| Compound | Space group | System | Functional | Result |
|---|---|---|---|---|
| CuAl | No. 166 | (11-20) surface plane, 4.2 Å thick film | DFT-LDA | work function 4.72 eV |
| BiSbSe2Te | No. 166 | two-dimensional structure, 3-layer | PBE+D3(BJ) | electron affinity 4.76 eV |